Calculated properties

At the r²SCAN level, tetragonal GeMn₂V (space group P4/mmm) shows a volume dependence of the magnetic moment, ∂ln m/∂ln V of 1.04 and a K of 92.9 GPa.